According to PBEsol on r2SCAN geometries, a silver-on-carbon substitution ($\mathrm{Ag_{C}}$) in tungsten carbide (W$_2$C) (P$\bar{3}$1m, No. 162) (most stable of the symmetry-inequivalent sites) (remark: not checked against measurements) has a heat of solution of silver (references: bulk Ag, diamond-phase carbon) of 6.29 eV.
According to DFT-r2SCAN, the fluorine–carbon complex ($\mathrm{F_{i}}$–$\mathrm{C_{Si}}$) in diamond cubic Si (most stable configuration of each charge state) has a P$_{min}$ (q = +1, E$_F$ at VBM), lowest principal value of the elastic dipole tensor P$_{ij}$ (P > 0 for expansion) of -11.6 eV, a second-largest principal value of the elastic dipole tensor P$_{ij}$ at q = +1 with the Fermi level at the valence band edge (positive sign for expansion) of -10.9 eV and a highest principal component of the elastic dipole tensor, P$_{max}$ (charge state +1, Fermi level at the valence band maximum, positive for expansion of the host) of 0.8 eV.
According to B2GP-PLYP-D3(BJ)//ωB97X-D3(BJ), the gas-phase dissociative ionization e⁻ + InMeBr → InMe + Br⁺ + 2 e⁻ (remark: not checked against measurements) has an E$_{th}$ (thermochemical, 0 K) of 13.92 eV.
According to DLPNO-CCSD(T)/CBS//B3LYP-D4 plus ωB97M-V/SMD solvation with no outer waters and a literature proton hydration energy, the loss of H⁺ from [InCl$_2$(H$_2$O)$_4$]⁺ to give [InCl$_2$(OH)(H$_2$O)$_3$] in water (remark: the same calculation in ωB97M-V/SMD missed its lab check; the method's mean absolute error on like measurements is 4.4 log units) has an acid dissociation constant (pKa) at 25 °C of 5.0.
According to B2GP-PLYP-D3(BJ)//ωB97X-D3(BJ), gas-phase Bi(SiH$_3$)$_3$ fragmentation yielding Bi(SiH$_3$)$_2$ and SiH$_3$ (remark: not checked against measurements) has a bond dissociation energy D_0 of 2.31 eV.
According to ωB97M-V/C-PCM//B3LYP-D4, aqueous-phase NH$_3$ attack cleaving the B–O linkage of a B(OH)$_2$-OSi(OH)$_3$ cluster representing borosilicate glass (3 additional explicit water molecules, 1 M etchant, associative mechanism) (remark: this method missed its lab check) has a Gibbs energy change ΔG for forming the prereaction complex from the separated reactants at 25 °C of 25.0 kJ mol⁻¹, a first transition-state free energy referenced to the reactants at infinite separation (boron–nitrogen bond formation, 25 °C) of 35.8 kJ mol⁻¹, a Gibbs free energy of the first intermediate (adduct) relative to the separated reactants at 25 °C of 8.9 kJ mol⁻¹, a Gibbs free energy of TS2 (3 H transfers) relative to the separated reactants at 25 °C of 100.7 kJ mol⁻¹, a ΔG of the second intermediate vs. separated reactants (adduct, 25 °C) of 91.0 kJ mol⁻¹ and a Gibbs free energy of TS3 (B-O bond cleavage) relative to the separated reactants at 25 °C of 102.0 kJ mol⁻¹.
At the DFT-r2SCAN level, an O atom (bonded to 2 In and 2 Zn; 2.58 Å from the defect) at an O vacancy (charge +2; the missing O was bonded to 2 In and 1 Zn; nearest metals Zn at 2.2 Å, In at 2.3 Å, In at 2.7 Å, Zn at 3.2 Å and In at 3.3 Å) in amorphous In-Ga-Zn oxide (In:Ga:Zn = 5:1:3) (remark: such values missed their lab check; a learned potential made the glass) shows a ¹⁷O quadrupolar coupling constant C_Q of 3.64 MHz and a η$_Q$ of 0.85.
At the ωB97M-V//ωB97X-D3(BJ) level, the gas-phase dissociative electron attachment e⁻ + As(SiH3)2 → As(SiH3)⁻ + SiH3 (remark: not checked against measurements) shows an E$_{th}$ (thermochemical, 0 K) of 1.12 eV.
At the DFT-r2SCAN level, a free-standing [0001] NW (diameter 1.5 nm) of Os (P6$_3$/mmc, No. 194) (54 atoms per unit cell, T = 300 K, transport along the wire axis) (remark: not checked against measurements; magnetic here, unlike the bulk, perhaps spuriously; functionals differ widely on its moments; the k-mesh may miscount a channel) shows a ballistic conductance G$_b$ of 17.2 G₀, a ballistic Landauer conductance per cross-sectional area G/A of 0.759 ×10¹⁵ S/m², a ballistic conductance per unit area relative to bulk of 0.528, a ratio of electrical conductivity to that of the bulk for a common constant relaxation time of 0.229 and a G↑/(G↑ + G↓) in the ballistic limit (↑ = majority spin) of 53 %.
According to B3LYP-D4/C-PCM, the aqueous cleavage of the Sn-O bond of Sn(OH)3-OGa(OH)2(H2O) (a cluster model of an oxide of In, Ga, Zn or Sn, such as IGZO or ITO) by OH⁻ (hydrolysis reaction, 3 additional explicit waters, etchant concentration 1 mol/L) (remark: this method missed its lab check; the metal has fewer neighbors than in many solids, so may react far more easily than its film; the metal may hold too few waters; ωB97M-V's barriers on metals are below measured ones; forms with a further bridge, which can be much lower, were left out) has a G(top) − G(bottom) at 25 °C for the two points that set the ωB97M-V barrier of 43.4 kJ mol⁻¹.
According to ωB97X-D3(BJ), the product complex of the gas-phase silylation Ni(CH2CHCH2)Cp + SiH4 → Ni(CH2CHCH2)(SiH3) + CpH (S = 0) has a S$_{rel}$ (298 K, 1 bar, separated reactants as zero) of -145.4 J/(mol K), a C–Si bond length for the shorter additional bond between the two reactants of 2.60 Å, a C–Si Mayer bond order (shorter extra bond linking the reactants) of 0.30, a C–Si bond length for the longer additional bond between the two reactants of 2.78 Å, a C–Si Mayer bond order (longer extra bond linking the reactants) of 0.21 and a net charge of the first reactant fragment from Hirshfeld population analysis of 0.06 e.
At the ωB97M-V/SMD//B3LYP-D4 level, the aqueous cleavage of the Si-N bond of Si(OH)3-NHBH2 (a cluster model of SiBN) by F⁻ (3 further explicit waters, etchant at 1 mol/L, associative path) (remark: this method missed its lab check; ωB97M-V's Si-N barriers are far below those from measured etch rates) shows a free energy of activation ΔG$_{act}$ (25 °C, max. rise from reactants or any prior minimum) of 95.2 kJ mol⁻¹, a per-bond log10 TST rate (rate in s⁻¹) for 1 M etchant at T = 25 °C of -3.9 and a log_10 of the second-order transition-state theory rate constant per bond in M⁻¹ s⁻¹ (25 °C, dilute limit) of -3.9.
At the DFT-r2SCAN level, Sb interstitial in a-Al$_2$O$_3$ (q = +3 e, Fermi level in mid-gap, arithmetic mean over the global-minimum sites of the cells) (remark: not checked against measurements; a learned potential made the glass) shows a heat of solution relative to bulk Sb of 3.79 eV and a dissolution energy with respect to a free Sb atom of 1.25 eV.
According to DFT-r2SCAN, interstitial O in a stack of orthorhombic Hf0.5Zr0.5O2 between W(001) electrodes with 6.0 more O per nm² (site: outer electrode plane at interface 2, sheet concentration: 7.5×10¹³/cm²) (remark: one site in one model; includes a wider rearrangement of the stack; only its sign was checked against measurements) has a change in electron barrier height, ΔΦ$_B$,n (positive = higher EWF) of -0.06 eV.
At the RPBE on rescaled rev-vdW-DF2 geometries level, interstitial F in the subsurface of Al/Ir-terminated IrAl(110) (F adlayer at 9.8 at./nm² (5 at./cell), most weakly held atom buried at its energetically preferred site 2.15–4.3 Å down, rest of the layer still on the surface) (remark: the same calculation in rev-vdW-DF2 missed its lab check on pure metals; the layer reconstructs the surface, and other reconstructions may be lower; a whole plane shifted sideways, so it may depend on the slab's size; metastable, as a structure with a displaced host atom lies over 1 eV lower) shows a relative energy (on-surface fluorine taken as zero) of 4.88 eV.
At the RPBE//rev-vdW-DF2 level, the reaction Ni(iPr-dad)2(g) + 1/3 Si3H8(g) → NiSi(s) + 10/3 CH3CHCH2(g) + 2 CH3CN(g) + 2 HCN(g) + 10/3 H2(g) (iPr-dad: 1,4-diisopropyl-1,4-diazabutadiene) (remark: this method missed its lab check, putting depositions too far uphill) shows a reaction energy without zero-point or thermal corrections of 3.00 eV, a Gibbs free energy of reaction at 200 °C and 1 bar partial pressure of each gas of -5.19 eV, a Gibbs free energy of reaction at 300 °C and 1 bar partial pressure of each gas of -6.67 eV and a Gibbs free energy of reaction at 400 °C and 1 bar partial pressure of each gas of -8.15 eV.